Calculated properties

- (010) Rh₂W surface in Pnma, orthorhombic, film 6.5 angstroms in thickness: r2SCAN mean distance to the nearest neighbour 2.594 Å, distance between the film's outermost nuclei 4.428 Å, shortest distance between two atoms 2.567 Å
- (110) Al₅NiRu₄ surface in P4/mmm, tetragonal, film 8.4 angstroms in thickness: BEEF-vdW work function 4.99 eV
- stibnite Sb2S3 in Pnma, V substituting for Sb (3-fold site), 1 in 16: MACE-MPA-0 (machine-learned potential) (remark: doubtful: it includes the strain energy of another functional's geometry) substitution energy -0.56 eV
- Al₃CoLa₃Si₂, (10-10) film, ≈12-Å-thick layer with the outermost La substituted by Y, indices in the ordered crystal's lattice basis: PBEsol density of states within about 0.2 eV of the Fermi level 0.544 states/eV per atom
- lithium aluminum selenide (LiAlSe₂) in I4̄2d, tetragonal: PET-MAD-S 1.6 (machine-learned potential) volume 23.2 Å³ per atom
- Hf2ZrSeTe5 in P3m1, Bi substituting for Hf (next to 6 Te), 1 in 8: rVV10 density of states within about 0.4 eV of the Fermi level 0.292 states/eV per atom
- (010) AgLaSrSTe₂ surface in Cmcm, orthorhombic, film 14.4 angstroms in thickness: WC ionization energy 3.60 eV
- Hf3Rh2PdGaAl2 in Amm2, (010) surface, 18.6 Å film: r2SCAN+D3(BJ)-ATM+SOC (remark: doubtful: it includes the strain energy of another functional's geometry) surface energy 2.58 J/m²
- Y10In3Te3 in P-62m, neutral In-on-Y antisite (next to 2 In, 3 Te and 10 Y), 32-atom cell: r2SCAN mean outward shift of the defect site's first shell of neighbours 0.010 Å, largest shift of a host atom 0.253 Å
- (100) CoYSb₂ surface in P4/nmm, tetragonal, film 8.5 angstroms in thickness: PBEsol surface energy 1.06 J/m²
- modified-fluorite ruthenium(IV) oxide, Bi_Ru defect, 25% Bi substitution: HSE06 density of states within about 0.4 eV of the Fermi level 0.262 states/eV per atom
- InPt₈Ca₃ in Cm, monoclinic: r2SCAN lattice constant a 9.333 Å, lattice constant b 5.387 Å, lattice constant c 9.343 Å
- magnesium indium selenide (MgIn₂Se₄) in P4̄2m, tetragonal, neutral Cuᵢ defect, simulation box of 28 atoms: r2SCAN largest shift of a host atom 0.068 Å
- Cu₂AgPS₄ in Pmn2₁, orthorhombic, C_P defect, 12.5% C substitution: HSE06 (remark: doubtful: differences from other cells or methods may come from unequal k-meshes, smearings or other settings) calculated widest gap near the Fermi level 2.429 eV
- Ba₂Pd₄As₃Bi in C222, orthorhombic, Ag_Pd defect (site 2 of 3), site fraction 1/12: r2SCAN+SOC (remark: doubtful: it includes the strain energy of another functional's geometry) substitution energy 0.53 eV
- FeCoNi4 in Pmm2, (110) surface, 4.0 Å film: r2SCAN+rVV10 density of states within about 0.2 eV of the Fermi level 0.893 states/eV per atom, largest spin moment on one atom 3.236 μB